First-principles data

Compound & Symmetry & Case & Theory & Theoretical VBM–CBM gap [eV] & experimental value \\
\hline
Mg₄InSe₅ & No. 139 & - & HSE06 & 0.0 & - \\
KRuBi2O6 & R3 & -3.6% biaxial strain in the (0001) plane, other dimensions held & PBEsol & 0.0 & - \\
Lu₆MoO₁₂ & No. 148 & with the lattice vectors of Sc₆MoO₁₂ & PBEsol0 & 4.1 & - \\
SiSe2 & Fd-3m & - & HSEsol & 0.0 & SiSe2 (phase not stated): band gap 2.4 eV \\
Ca₂HfTiO₆ & No. 87 & - & PBEsol & 3.0 & - \\
K2Au2ZrTe4 & C222 & - & HSE06 & 1.2 & - \\
NiAg2Cu2Ir2 & P1 & P1 order with 46% unlike pairs & HSE06 & 0.0 & - \\
Ba₄AsBr₅ & No. 71 & - & DD-r²SCANH & 3.0 & - \\
Ir₃Co & No. 139 & ε_[001] = +1%, uniaxial & HSE06 & 0.0 & - \\
Sn₃S & No. 25 & - & LDA+SOC & 0.0 & - \\
Cs₂PbGe₂Te₄ & No. 12 & - & BEEF-vdW & 0.6 & - \\
ReSnTeS₂Se & No. 8 & biaxially strained by +3% in the (010) plane & OFR2 & 0.0 & - \\